{"compound": "hexagonal CrH", "experimental value": "bulk modulus 248 GPa (298 K, DAC XRD compression)", "method": "RPBE", "bulk modulus [GPa]": 236}